Computed values

According to r2SCAN meta-GGA, orthorhombic HfZrGe₂Se₈ (C222, no. 21) (at the lattice parameters of HfZrTi₂Se₈) has a density of states within about 0.4 eV of the Fermi energy of 0.449 states/eV per atom.
At the r2SCAN meta-GGA level, PtPdTeSe3 (Pc) shows a density of states within about 0.4 eV of the Fermi energy of 0.238 states/eV per atom.
At the GFN1-xTB (tight binding) level, orthorhombic HfZrTi₂Se₈ (Pmm2, no. 25) (biaxially strained by -2% in the (001) plane) (remark: doubtful: it relaxed to a cell whose proportions differ from the given one's by over 8%) shows a density of states within about 0.4 eV of the Fermi energy of 0.915 states/eV per atom, a total energy per atom referenced to zero strain of 9.224 meV/atom and an average in-plane stress (tensile positive) of -2.978 GPa.
According to RPBE, VO (I4/mmm) has a density of states within about 0.4 eV of the Fermi energy of 0.486 states/eV per atom and a largest local spin magnetic moment μ_spin of 2.059 Bohr magnetons.
At the TPSS level, cubic CsRe₂O₆ (Fd-3m, no. 227) shows a density of states within about 0.4 eV of the Fermi energy of 0.534 states/eV per atom, a DOS spin polarization near EF of 8.40 % and a largest local spin magnetic moment μ_spin of 0.886 Bohr magnetons.
At the DFT (PBEsol) level, orthorhombic HgSi₄ (Ccce, no. 68) (at the lattice parameters of CuSi₄) shows a density of states within about 0.4 eV of the Fermi energy of 0.394 states/eV per atom and a max. Γ phonon freq. (computed cell) of 497.2 cm⁻¹.
According to DFT (PBEsol), monoclinic VNb₂TaO₈ (Pm, no. 6) (sheared by +4.5% between the [010] and [100] axes) has a density of states within about 0.4 eV of the Fermi energy of 0.483 states/eV per atom, a DOS spin polarization near EF of 33.95 %, a largest local spin magnetic moment μ_spin of 1.770 Bohr magnetons, a total energy per atom referenced to zero strain of 6.586 meV/atom and a τ of 4.127 GPa.
At the rev-vdW-DF2 level, trigonal Ga₄B₂N₃P₃ (P3m1, no. 156) shows a density of states within about 0.4 eV of the Fermi energy of 0.153 states/eV per atom.
According to DFT (PBEsol), cubic CdNi₂O₄ (Fd-3m, no. 227) ((110) plane strained biaxially by +1.5%, remaining dimensions unchanged) has a density of states within about 0.4 eV of the Fermi energy of 0.544 states/eV per atom, a DOS spin polarization near EF of 68.62 %, a largest local spin magnetic moment μ_spin of 0.744 Bohr magnetons, a total energy per atom referenced to zero strain of 5.136 meV/atom and an average in-plane stress (tensile positive) of 5.450 GPa.
At the DFT-LDA level, TaV5CN5 (P3m1) shows a density of states within about 0.4 eV of the Fermi energy of 0.731 states/eV per atom.
According to PBE+D3(BJ), trigonal Au₂ZnSiH₈ (P3m1, no. 156) (remark: doubtful) has a density of states within about 0.4 eV of the Fermi energy of 0.145 states/eV per atom.
According to r2SCAN meta-GGA, monoclinic Hf₃Zr₄N₇ (C2/m, no. 12) ((100) plane strained biaxially by +3%, remaining dimensions unchanged) has a density of states within about 0.4 eV of the Fermi energy of 0.337 states/eV per atom.
At the PW91 level, tetragonal LaMnZn₂ (P4/mmm, no. 123) (nonmagnetic calculation) shows a density of states within about 0.4 eV of the Fermi energy of 1.501 states/eV per atom.
According to SCAN, trigonal TaReAl₁₀ (P312, no. 149) has a density of states within about 0.4 eV of the Fermi energy of 0.200 states/eV per atom.
According to DFT (PBEsol), tetragonal IrCo₂NiSi₈ (P4/mmm, no. 123) (4 GPa) has a density of states within about 0.4 eV of the Fermi energy of 0.284 states/eV per atom.
At the DFT (PBE) level, monoclinic TaMoPt₄Si₆ (Pm, no. 6) (+0.8% axial strain in the [001] direction) shows a density of states within about 0.4 eV of the Fermi energy of 0.236 states/eV per atom, a total energy per atom referenced to zero strain of 0.738 meV/atom and a uniaxial tensile stress (negative in compression) of 1.905 GPa.